DFT results

Compound & Symmetry & Method & ΔE$_f$ [eV atom⁻¹] \\
\hline
Cr$_5$F$_{12}$ & No. 2 & DFT (r2SCAN) & -2.84 \\